First-principles data

Within MACE-MPA-0+D3(BJ) (machine-learned potential), ordered Zr₀.₅Hf₀.₅O₂ (P2₁/c, no. 14) (-0.75% [001] uniaxial strain) is found to have an energy relative to the unstrained cell of 0.382 meV/atom and a uniaxial stress, positive in tension of -1.245 GPa.

HfVTi₂Si₄ (Pmm2, no. 25) was studied in PET-OMat-S (machine-learned potential), where its formation energy equals -0.4 eV per atom.